Calculated properties

At the ωB97M-V//ωB97X-D3(BJ) level, gaseous SiH2FBr (name: bromofluorosilane) (remark: not checked against measurements) shows an EA (adiabatic) of 0.07 eV and a vertical detachment energy (VDE) of the anion of 2.34 eV. According to ωB97M-V//ωB97X-D3(BJ), gaseous Sc(SiMe3)Cl (name: chloro(trimethylsilyl)scandium) (remark: not checked against measurements; a ground state's spin is unsure; spin-contaminated) has an EA (adiabatic) of 1.11 eV. According to ωB97M-V//ωB97X-D3(BJ), gaseous SiH2ClI (name: chloroiodosilane) (remark: not checked against measurements) has an EA (adiabatic) of 0.75 eV and a vertical detachment energy (VDE) of the anion of 2.51 eV. According to B2GP-PLYP-D3(BJ)//ωB97X-D3(BJ), gaseous Ir(OAc) (name: (acetato)iridium) (remark: not checked against measurements; a ground state's spin is unsure; spin-contaminated) has an adiabatic electron affinity EA_ad (anion undergoes rearrangement) of 1.84 eV and a VDE (rearranged anion) of 2.23 eV. At the r²SCAN-D4//ωB97X-D3(BJ) level, gaseous EtSH (name: ethanethiol) (remark: not checked against measurements; the ion is at best metastable) shows an adiabatic electron affinity (anion is a weakly bound complex of fragments) of -0.49 eV and a negative-ion vertical detachment energy (ion made up of loosely held fragments) of 2.39 eV. According to PBE0-D3(BJ)//ωB97X-D3(BJ), gaseous SiH2Me (name: dihydrido(methyl)silicon) (remark: this method's mean absolute error is over its lab check's limit) has an EA (adiabatic) of 1.01 eV. According to B2GP-PLYP-D3(BJ)//ωB97X-D3(BJ), gaseous CHCl3 (name: trichloromethane) (remark: not checked against measurements) has an adiabatic electron affinity (anion is a weakly bound complex of fragments) of 1.03 eV and a negative-ion vertical detachment energy (ion made up of loosely held fragments) of 4.13 eV. At the r²SCAN-D4//ωB97X-D3(BJ) level, gaseous Ta(NtBu)(NEtMe)3 (name: (tert-butylimido)tris(ethylmethylamido)tantalum (TBTEMT)) (remark: not checked against measurements; the ion is at best metastable) shows an EA (adiabatic) of -0.35 eV and a vertical detachment energy (VDE) of the anion of 0.54 eV. At the r²SCAN-D4//ωB97X-D3(BJ) level, gaseous CrOCl4 (name: tetrachlorooxochromium) (remark: not checked against measurements) shows an EA (adiabatic) of 5.01 eV and a vertical detachment energy (VDE) of the anion of 4.94 eV. At the PBE0-D3(BJ)//ωB97X-D3(BJ) level, gaseous OsCp (name: (cyclopentadienyl)osmium) (remark: not checked against measurements; a structure keeps a stray imaginary mode; a ground state's spin is unsure) shows an EA (adiabatic) of 0.74 eV. At the PBE0-D3(BJ)//ωB97X-D3(BJ) level, gaseous Zr(NMe2)(OH)2 (name: (dimethylamido)dihydroxozirconium) (remark: not checked against measurements; more diffuse functions might bind the anion more) shows an EA (adiabatic) of 0.14 eV and a vertical detachment energy (VDE) of the anion of 0.15 eV. At the ωB97M-V//ωB97X-D3(BJ) level, gaseous Se(SiMe3)2 (name: bis(trimethylsilyl)selenium) (remark: not checked against measurements; the ion is at best metastable) shows an EA (adiabatic) of -0.74 eV and a vertical detachment energy (VDE) of the anion of 1.55 eV. According to ωB97M-V//ωB97X-D3(BJ), gaseous Fe(CO)3(OH2) (name: aquatricarbonyliron) (remark: not checked against measurements; the double hybrid and the other functionals disagree; a ground state's spin is unsure) has an adiabatic electron affinity (anion is a weakly bound complex of fragments) of 0.92 eV and a negative-ion vertical detachment energy (ion made up of loosely held fragments) of 2.31 eV. According to r²SCAN-D4//ωB97X-D3(BJ), gaseous Fe(NO)2 (name: dinitrosyliron) (remark: not checked against measurements; a species has a lower electronic state than the one used; the ion may have a lower form) has an EA (adiabatic) of 1.22 eV and a vertical detachment energy (VDE) of the anion of 1.95 eV. According to ωB97M-V//ωB97X-D3(BJ), gaseous CH3OCFCF3 (remark: not checked against measurements) has an EA (adiabatic) of 1.52 eV. According to B2GP-PLYP-D3(BJ)//ωB97X-D3(BJ), gaseous Mo(NtBu)H (name: (tert-butylimido)hydridomolybdenum) (remark: not checked against measurements; a ground state's spin is unsure; spin-contaminated) has an EA (adiabatic) of 0.81 eV and a vertical detachment energy (VDE) of the anion of 0.86 eV. At the CCSD(T)//ωB97X-D3(BJ) level, gaseous Me-amd (name: the neutral radical of the N,N'-dimethylacetamidinato ligand) shows an EA (adiabatic) of 1.75 eV. According to ωB97M-V//ωB97X-D3(BJ), gaseous Mo(SiMe3)F5 (name: pentafluoro(trimethylsilyl)molybdenum) (remark: not checked against measurements; spin-contaminated; lacks the spin-orbit correction; the neutral has a lower form) has an adiabatic electron affinity (anion is a weakly bound complex of fragments) of 3.87 eV. At the ωB97M-V//ωB97X-D3(BJ) level, gaseous TiF3(PMe3) (name: trifluoro(trimethylphosphine)titanium) (remark: not checked against measurements) shows an EA (adiabatic) of 0.26 eV. At the ωB97M-V//ωB97X-D3(BJ) level, gaseous C6H2F3 (SMILES Fc1[c]cc(F)c(F)c1) (remark: not checked against measurements) shows an EA (adiabatic) of 2.25 eV. According to r²SCAN-D4//ωB97X-D3(BJ), gaseous Ni(OH)(acac) (name: (acetylacetonato)(hydroxo)nickel) (remark: not checked against measurements) has an EA (adiabatic) of 1.10 eV and a vertical detachment energy (VDE) of the anion of 1.59 eV. According to B2GP-PLYP-D3(BJ)//ωB97X-D3(BJ), gaseous Si(nBu)F2 (name: butyldifluorosilicon) has an EA (adiabatic) of 1.53 eV. According to PBE0-D3(BJ)//ωB97X-D3(BJ), gaseous Si(NiPr2) (name: (diisopropylamido)silicon) (remark: not checked against measurements; a ground state's spin is unsure; more diffuse functions might bind the anion more) has an EA (adiabatic) of 0.22 eV and a vertical detachment energy (VDE) of the anion of 0.30 eV. At the ωB97M-V//ωB97X-D3(BJ) level, gaseous SnF3(NHMe2) (name: (dimethylamine)trifluorotin) (remark: not checked against measurements) shows an adiabatic electron affinity (anion is a weakly bound complex of fragments) of 3.37 eV. According to ωB97M-V//ωB97X-D3(BJ), gaseous VCl2(NMe2) (name: dichloro(dimethylamido)vanadium) (remark: not checked against measurements) has an EA (adiabatic) of 2.00 eV. At the CCSD(T)//ωB97X-D3(BJ) level, gaseous BH(NH3) (name: amminehydridoboron) (remark: not checked against measurements; a ground state's spin is unsure; spin-contaminated; the ion is at best metastable; a dipole-bound anion wouldn't show in this basis) shows an adiabatic electron affinity (anion is a weakly bound complex of fragments) of -0.13 eV. According to PBE0-D3(BJ)//ωB97X-D3(BJ), gaseous SeH(vinyl) (name: hydrido(vinyl)selenium) (remark: not checked against measurements; the ion is at best metastable) has an EA (adiabatic) of -0.73 eV and a vertical detachment energy (VDE) of the anion of 1.21 eV. According to PBE0-D3(BJ)//ωB97X-D3(BJ), gaseous BEtCl2 (name: dichloro(ethyl)borane) (remark: not checked against measurements; the ion is at best metastable) has an EA (adiabatic) of 0.13 eV and a vertical detachment energy (VDE) of the anion of 1.24 eV. According to ωB97M-V//ωB97X-D3(BJ), gaseous SnCl2(NHtBu) (name: (tert-butylamido)dichlorotin) (remark: not checked against measurements) has an EA (adiabatic) of 3.36 eV. At the ωB97M-V//ωB97X-D3(BJ) level, gaseous CH3OCH2C(CH3)2 (remark: not checked against measurements) shows an adiabatic electron affinity (anion is a weakly bound complex of fragments) of 1.10 eV. At the ωB97M-V//ωB97X-D3(BJ) level, gaseous LaCl(NEtMe) (name: chloro(ethylmethylamido)lanthanum) (remark: not checked against measurements) shows an EA (adiabatic) of 0.92 eV. At the ωB97M-V//ωB97X-D3(BJ) level, gaseous WF4(NHMe) (name: tetrafluoro(methylamido)tungsten) (remark: not checked against measurements) shows an EA (adiabatic) of 1.51 eV.